DFT results

crystal & system & method & remark & result \\
\hline
amorphous InGaZnO4 quenched at 3 K/ps & O atom (bonded to 2 In and 2 Zn at 1.94 to 2.20 Å), defect-free, melt-quenched sample 2 & HSE06 on r²SCAN geometries & such values missed their lab check; a learned potential made the glass & oxygen-17 quadrupolar coupling C_Q -2.85 MHz \\
a-InZnO (In:Zn = 1:3) & O atom (bonded to 4 Zn; 2.74 Å from the defect) at an O vacancy holding one H (charge +1; as H on metal; the missing O was bonded to 2 In and 1 Zn; nearest metals Zn at 1.8 Å, In at 2.1 Å, Zn at 2.7 Å, In at 2.7 Å and Zn at 2.9 Å) & LAK on r²SCAN geometries & such values missed their lab check; a learned potential made the glass; includes a lasting rearrangement of the glass & oxygen-17 quadrupolar coupling C_Q 2.61 MHz \\
a-In–Ga–Zn–O with cation ratio In:Ga:Zn = 1:1:2 & O atom (bonded to 1 In, 1 Ga and 2 Zn at 1.86 to 2.24 Å), defect-free, melt-quenched sample 6 & r²SCAN with semicore states & such values missed their lab check; a learned potential made the glass; the sign means little, as η is near 1 & oxygen-17 quadrupolar coupling C_Q 2.44 MHz \\
a-In–Ga–Zn–O with cation ratio In:Ga:Zn = 5:1:6 & O atom (bonded to 2 In and 2 Zn at 2.00 to 2.15 Å), defect-free, melt-quenched sample 4 & r²SCAN with semicore states & such values missed their lab check; a learned potential made the glass & oxygen-17 quadrupolar coupling C_Q -2.20 MHz \\
a-In–Ga–Zn–O with cation ratio In:Ga:Zn = 1:3:2 & O atom (bonded to 1 In, 2 Ga and 1 Zn at 1.94 to 2.28 Å), defect-free, melt-quenched sample 4 & r²SCAN with semicore states & such values missed their lab check; a learned potential made the glass & oxygen-17 quadrupolar coupling C_Q -2.24 MHz \\
a-In–Ga–Zn–O with cation ratio In:Ga:Zn = 2:1:1 & O atom (neighbours Zn at 1.89 Å (which has 3 O), Zn at 1.99 Å (4 O), In at 2.16 Å (4 O), In at 2.28 Å (6 O); 2.69 Å from the defect) at an O vacancy (charge 0; the missing O was bonded to 2 In and 2 Zn; nearest metals Zn at 1.6 Å, In at 1.9 Å, In at 2.2 Å, Zn at 2.4 Å and In at 3.5 Å) & r2SCAN & such values missed their lab check; a learned potential made the glass & oxygen-17 quadrupolar coupling C_Q 2.06 MHz; quadrupolar asymmetry 0.48 \\
a-In–Ga–Zn–O with cation ratio In:Ga:Zn = 4:2:3 & O atom (bonded to 2 In and 1 Ga at 1.81 to 2.12 Å), defect-free, melt-quenched sample 5 & HSE06 on r²SCAN geometries & such values missed their lab check; a learned potential made the glass & oxygen-17 quadrupolar coupling C_Q 4.96 MHz \\
a-InGaO (In:Ga = 1:1) & O atom (bonded to 4 In; 3.72 Å from the defect) (the lower in coupling of 2 such) at interstitial H (charge -1; as a hydroxyl; nearest metals In at 2.7 Å, In at 2.7 Å, Ga at 2.9 Å, In at 3.0 Å and In at 3.0 Å) & HSE06 on r²SCAN geometries & such values missed their lab check; a learned potential made the glass; metals trap two of the electrons, and in HSE06 such forms are almost never as stable as charge +1 & oxygen-17 quadrupolar coupling C_Q -1.88 MHz \\